| Compound | Space group | System | Method | Remark | Result |
|---|---|---|---|---|---|
| Ta | Im-3m | in tension along [221], other stresses relaxed | r2SCAN meta-GGA | - | bond length d of the most stretched Ta–Ta pair at a tensile strain of 12.5% 3.185 Å; bond length d of the most stretched Ta–Ta pair at a tensile strain of 15% 3.267 Å; bond length d of the most stretched Ta–Ta pair at a tensile strain of 17.5% 3.340 Å; bond length d of the most stretched Ta–Ta pair at a tensile strain of 20% 3.411 Å |
| amorphous In-Ga-Zn oxide (In:Ga:Zn = 3:2:1) | - | O atom (bonded to 2 In and 1 Ga; 3.30 Å from the defect) at interstitial H (charge +1; as a hydroxyl; nearest metals In at 2.4 Å, In at 2.6 Å, Ga at 2.6 Å, Ga at 2.6 Å and Zn at 2.7 Å) | r2SCAN meta-GGA | not checked against measurements; a learned potential made the glass; without the cell's charged background, about 0.2 eV higher per unit of positive charge; with the core hole its sign may differ | initial-state O 1s core-level binding energy shift relative to the O average in the defect-free film -0.27 eV; O 1s binding energy shift without final-state effects, relative to the same atom in the absence of the defect 0.01 eV |
| Cu diffusion along the symmetric tilt grain boundary of hcp Ru with boundary plane (11-23) and tilt axis [1-100] | - | - | DFT (PBEsol) | the same calculation in r2SCAN missed its lab check | vacancy-mediated migration barrier of substitutional Cu on Ru sites along [1-100], as an Cu–vacancy pair 1.27 eV; vacancy-mediated migration barrier of substitutional Cu on Ru sites along [11-2-2], as an Cu–vacancy pair 1.33 eV; activation energy for migration of the Cu interstitial or interstitialcy along [1-100] 0.53 eV; activation energy for migration of the Cu interstitial or interstitialcy along [11-2-2] 1.34 eV |
| In-Ga-Zn oxide (amorphous, 4:1:1 metal atomic ratio) | - | In atom (bonded to 5 O; 3.85 Å from the defect) at interstitial H (charge -1; as H on metal; nearest metals In at 1.9 Å, In at 2.1 Å, In at 2.9 Å, In at 3.0 Å and Zn at 3.4 Å) | r2SCAN meta-GGA | not checked against measurements; a learned potential made the glass; usually not the lowest form at this charge; without the cell's charged background, about 0.2 eV higher per unit of positive charge; with the core hole its sign may differ | initial-state In 1s core-level binding energy shift relative to the In average in the defect-free film -0.20 eV; In 1s binding energy shift without final-state effects, relative to the same atom in the absence of the defect -0.07 eV |
| bare (001) face of TiSi2 in the C54 structure (Strukturbericht notation) | - | reaction [CH3O]* + Hf(NMe2)4 → NMe2* + [CH3O]Hf(NMe2)3 (Hf(NMe2)4 = tetrakis(dimethylamido)hafnium) at a full inhibitor layer of trimethoxy(propyl)silane (bound by Si(nPr)(OMe)3 → SiC5H13O2* + CH3O*; 1.3 per nm²), 1.57 nm² cell | optB88-vdW//r²SCAN+rVV10 | not checked against measurements; the separated products may be too high; the slab has a lower form | ΔE_rxn (separated reactants → separated products) 0.37 eV |
| HF2⁻-induced splitting of Ga(OH)F(H2O)-OGa(OH)2(H2O) (Ga2O3 model cluster) at its Ga–O bond under aqueous conditions | - | 3 further explicit waters, etchant at 1 mol/L, a path on which the metal first binds the new group | r²SCAN-D4/SMD//B3LYP-D4 | this method missed its lab check; includes the metal's uptake of water; the metal may hold too few waters; forms with a further bridge, which can be much lower, were left out | Gibbs free energy of association of the separated reactants into the reactant complex at 25 °C -23.3 kJ/mol; ΔG‡(TS1) vs. separated reactants (Ga–F formation, 25 °C) -2.5 kJ/mol; relative free energy ΔG of IM1 at 25 °C (bond still intact, new ligand other than water at the metal centre, separated reactants taken as zero) -51.3 kJ/mol; ΔG‡(TS2) with respect to the separated reactants for Ga–F bond formation at 25 °C -24.8 kJ/mol; second-intermediate free energy referenced to the free reactants (bond not yet broken, entering group other than water bonded to the metal, 25 °C) -66.2 kJ/mol; TS3 free energy vs. free reactants (Ga-O bond rupture, 25 °C) -34.0 kJ/mol |
| alpha-quartz SiO2 | P3221 | B on Si's site next to C on O's site, charge 0, C1 symmetry | HSE06 at r²SCAN's lattice | - | average distance between the defect B atom and 2 neighboring O atoms 1.353 Å; C-O bond distance at the defect site 1.386 Å |
| bare RuAl (110) substrate | - | C atom (bonded to O and Co, and to 2 Ru and Al of the surface; one of 2 alike) of intact adsorbed CoCp(CO)2, coverage 1.00 per nm² | PBEsol ΔSCF on r²SCAN+rVV10 geometries | not checked against measurements | ΔEB(C 1s) relative to C bound to O and Co in CoCp(CO)2 gas after adding Φ of the adsorbate-free surface -2.50 eV |
| 4H-SiC | - | titanium-on-silicon substitution (Ti_Si), 4H polytype, charge -1, spin 1/2, on the quasi-cubic site of Si, about C1 symmetry, nucleus: Si with 4 C at 1.83 to 1.90 Å, 3.13 Å from the atom with the most spin | DD-PBE0 on HSE06 geometries | not fully relaxed; sensitive to the k-mesh | net unpaired spin inside the atomic Voronoi polyhedron 0.009 electrons |
| gaseous SnH2(OH) | - | name: dihydrido(hydroxo)tin | ωB97X-D3(BJ) | - | zero-point energy 0.692 eV; lowest harmonic wavenumber ν̃_min 257 cm^-1; max. harmonic vib. freq. 3901 cm^-1 |
| low-density amorphous InGaZnO4 (5.24 g/cm³) | - | O atom (bonded to 2 In and 2 Zn; 3.53 Å from the defect) at interstitial H (charge +1; as a hydroxyl; nearest metals Zn at 2.6 Å, Zn at 2.6 Å, In at 2.8 Å, In at 2.9 Å and Ga at 3.2 Å) | r2SCAN meta-GGA | such values missed their lab check; a learned potential made the glass | nuclear quadrupole coupling constant C_Q of ¹⁷O 3.14 MHz; EFG asymmetry parameter η 0.68 |
| antipolar Pbca HfO2 with a cation-site Si fraction of 3.12% and an uncompensated O-site vacancy fraction of 3.12% | - | stress-free, one quasi-random Hf31SiO62 cell | r²SCAN+rVV10 | not checked against measurements | ΔE relative to the polar Pca2_1 phase -26.3 meV per formula unit |
| BaSnO3 (perovskite) | - | (001) film at +1% biaxial strain, space group Fmmm, pseudocubic axes a ≤ b | DFT (PBEsol) | the same calculation in r2SCAN+rVV10 missed its lab check; its symmetry isn't settled; r2SCAN+rVV10 missed a lab check of how strain shifts anatase's soft mode | frequency of the a-polarised soft phonon 124 cm^-1; soft-mode frequency ωs in the b direction 121 cm^-1; soft-mode frequency (E ∥ c) 121 cm^-1 |
| single gas-phase pair of neutral Ge and Cd atoms | - | lowest electronic state found, relative to the separate atoms | scalar-relativistic CCSD(T) | not checked against measurements | two-body interaction energy at 0.7 Å separation 719.2 eV; two-body interaction energy at 0.8 Å separation 444.9 eV; two-body interaction energy at 0.9 Å separation 281.6 eV; two-body interaction energy at 1 Å separation 175.6 eV; two-body interaction energy at 1.1 Å separation 109.3 eV; two-body interaction energy at 1.2 Å separation 68.75 eV |
| the first transition state in the aqueous cleavage of the Si-N bond of SiF3-N(SiH3)2 (a cluster model of silicon nitride) by H2PO4⁻ | - | 3 further explicit waters, etchant at 1 mol/L, associative path; at this point: Si-O forms | ωB97M-V/SMD//B3LYP-D4 | - | Si(central)–N(leaving) Wiberg index 0.80; IAO partial charge of the central Si 2.01 e; IAO charge q(N) of the leaving atom -1.35 e; WBI of the forming Si–O bond 0.19 |
| gaseous Rh(OH)2 | - | name: dihydroxorhodium | B2GP-PLYP-D3(BJ)//ωB97X-D3(BJ) | the doublet is spin-contaminated, so the true gap may differ much | relative electronic energy of the doublet state (quartet = 0) 0.33 eV |
| the gas-phase reaction SiMe3(NEt2) → SiHMe3 + EtN=CHMe | - | - | ωB97M-V//PBE0-D3(BJ) | not checked against measurements | Δ‡H at 298 K (one step) 333.9 kJ/mol; one-step Gibbs energy of the transition state relative to the reactants at 298 K and 1 bar 337 kJ/mol; one-step Gibbs energy of the transition state relative to the reactants at 500 K and 1 bar 339 kJ/mol; one-step Gibbs energy of the transition state relative to the reactants at 700 K and 1 bar 341 kJ/mol |
| monoclinic ZrO2 | - | hydrogen in an interstitial position complexed with a niobium-on-zirconium substitution (H_i–Nb_Zr), charge 0, C1 symmetry, local vibrational mode: the highest of 3, mainly a stretch of Nb-H | r2SCAN meta-GGA | - | Δω_harm (H→D at the defect) -546.8 cm^-1; harmonic H/D frequency ratio with the defect's H replaced by D 1.403 |
| Co substitution for Si at the (112)[1-10] symmetric tilt GB in C11b-type MoSi2 | - | one solute atom per 0.82 nm² | DFT (PBEsol) | not checked against measurements | Rice-Wang strengthening energy per solute atom (positive = strengthening, negative = embrittling), solute in its most stable site on either fracture surface 0.48 eV |
| β-Si3N4(0001) terminated with 6.0 NH2 and 6.0 NH groups per nm² | - | reaction N-AlMe(OiPr)* + NH3 → N-Al(NH2)(OiPr)* + CH4 (co-reactant's ligand exchange; following N-H* + AlMe2(OiPr) → N-AlMe(OiPr)* + CH4; the grafted Al is bonded to one N and two NH2 of the surface), 1.50 nm² cell | HSE06-D3(BJ)//r²SCAN+rVV10 | r2SCAN+rVV10 missed its lab check on barriers; a lower path may exist | Ea from the adsorbed state 1.15 eV; saddle-point energy relative to the separated reactants 0.77 eV; reverse barrier relative to an intermediate state 1.90 eV; energetic span of the reaction path, desorption included (largest rise from any state to a later one) 1.15 eV |
| In-Ga-Zn oxide (amorphous, 4:2:3 metal atomic ratio) | - | O atom (bonded to 1 In, 1 Ga and 2 Zn; 2.47 Å from the defect) at an O vacancy holding two H (charge 0; as two H on metals; the missing O was bonded to 3 In and 1 Zn; nearest metals Zn at 2.1 Å, In at 2.2 Å, In at 2.3 Å, In at 2.5 Å and Zn at 3.1 Å) | HSE06 on r²SCAN geometries | such values missed their lab check; a learned potential made the glass | nuclear quadrupole coupling constant C_Q of ¹⁷O -2.20 MHz |
| amorphous HfO2 with 6.7 OH per nm² | - | reaction [C2H2N3]* + Hf(NMe2)4 → NMe2* + [C2H2N3]Hf(NMe2)3* (Hf(NMe2)4 = tetrakis(dimethylamido)hafnium) at a full inhibitor layer of 1,2,4-triazole (bound by triazole + OH* → C2H2N3* + H2O; 4.2 per nm²), 1.19 nm² cell, gas at 10 Pa | transition-state theory on rev-vdW-DF2//r²SCAN+rVV10 | not checked against measurements; an unconfirmed saddle; one patch of a glass that a learned potential made; with estimated vibrations | common logarithm of the forward reaction rate coefficient (per second, from the adsorbed state) at 250 °C 0.5 |
| scission of surface-bound MoO(OH)F2 into surface-bound MoOF2 and OH on Mo(110) | - | - | harmonic transition-state theory on r²SCAN+rVV10//rev-vdW-DF2 | the same calculation in rev-vdW-DF2 missed its lab check on barriers; the saddle has no imaginary mode on a rigid slab | log10 k_fwd (s⁻¹) at 200 °C 9.9; log10 k_fwd (s⁻¹) at 300 °C 10.5; log10 k_fwd (s⁻¹) at 400 °C 11.0; log10 of the backward rate constant in site⁻¹ s⁻¹ at 300 °C and unit coverages 6.9 |
| gaseous ZrCp(OH)3⁺ | - | doublet, cation of: (cyclopentadienyl)trihydroxozirconium | ωB97X-D3(BJ) | - | min. Hirshfeld spin pop. per OH ligand 0.00; highest Hirshfeld fragment spin population among the hydroxido ligands 0.06 |
| Si nitride Si-N bond cleavage by OH⁻ (Si(OH)3-N(SiH3)2 cluster, aqueous phase) | - | 3 further explicit waters, etchant at 1 mol/L, associative path | DLPNO-CCSD(T)/CBS//B3LYP-D4 plus ωB97M-V/SMD solvation | this method missed its lab check; the change with temperature is unreliable; ωB97M-V's Si-N barriers are far below those from measured etch rates | log10 of the Eyring rate constant per bond (s⁻¹) at 80 °C and 1 M etchant 2.4 |
| monoclinic Ga2O3 | - | oxygen interstitial (O_i), charge +1, spin 1/2, about C1 symmetry, nucleus: Ga with 6 O at 1.90 to 2.03 Å, 2.0 Å from the atom with the most spin | HSE06 hybrid DFT | - | e²qQ/h for ⁶⁹Ga -5.48 MHz; EFG asymmetry parameter η 0.56; net unpaired spin inside the atomic Voronoi polyhedron 0.001 electrons; integrated s spin density inside the atomic PAW sphere -0.001 electrons; net p-electron spin within the atom's projector augmented-wave sphere -0.001 electrons; d-projected spin magnetization within the atom's PAW sphere 0.002 electrons |
| In-Ga-Zn oxide (amorphous, 1:3:6 metal atomic ratio) | - | O atom (bonded to 4 Zn; 3.72 Å from the defect) at interstitial H (charge -1; as a hydroxyl; nearest metals Zn at 2.4 Å, Zn at 2.4 Å, In at 2.6 Å, Zn at 2.7 Å and Zn at 2.7 Å) | r2SCAN meta-GGA | such values missed their lab check; a learned potential made the glass; metals trap two of the electrons, and in HSE06 such forms are almost never as stable as charge +1 | nuclear quadrupole coupling constant C_Q of ¹⁷O 2.79 MHz; EFG asymmetry parameter η 0.09 |
| In-Ga-Zn oxide (amorphous, 1:1:4 metal atomic ratio) | - | O atom (bonded to 1 In and 3 Zn; 3.12 Å from the defect) at an O vacancy (charge 0; the missing O was bonded to 4 Zn; nearest metals Zn at 1.5 Å, Zn at 1.8 Å, Zn at 1.9 Å, Zn at 2.8 Å and Zn at 3.3 Å) | LAK on r²SCAN geometries | such values missed their lab check; a learned potential made the glass; the sign means little, as η is near 1 | nuclear quadrupole coupling constant C_Q of ¹⁷O -3.79 MHz |
| gaseous SiH2FBr | - | name: bromofluorosilane | binary-encounter-Bethe (BEB) theory on Hartree-Fock orbitals with an ωB97M-V threshold | not checked against measurements | total electron impact ionisation cross-section at 100 eV 7.68 Å²; total electron impact ionisation cross-section at 200 eV 6.07 Å²; total electron impact ionisation cross-section at 500 eV 3.57 Å²; total electron impact ionisation cross-section at 1000 eV 2.16 Å² |
| adsorbate-free MgO(100) | - | reaction Mg* + 2 HCl(g) + NH3(g) → Mg vacancy holding 2 H + MgCl2(NH3)(g) at a top Mg atom (originally bonded to 5 O), 1.41 nm² cell | rev-vdW-DF2//r²SCAN+rVV10 | not checked against measurements | overall reaction energy per removed atom -0.16 eV |
| Si0.5Ge0.5(100)-p(2×2) (clean, buckled dimers) | - | recoil ejection of Si from the surface, kick 25° from the outward normal at a random open azimuth to the Si atom, which has 3 Si-Ge bonds to the surface and lies 0.88 Å below the highest atom, 1.22 nm² cell at 0 K | r²SCAN+rVV10 on r²SCAN geometries | not checked against measurements | single-point removal energy of neutral Si with no geometry optimization 6.10 eV |
| dissociation of adsorbed AlCl2I into adsorbed AlCl2 and I on the Al/Sc-terminated Al3Sc(111) surface | - | - | optB88-vdW//rev-vdW-DF2 | this method puts whole depositions too far uphill | ΔE_rxn (species adsorbed separately) -0.13 eV |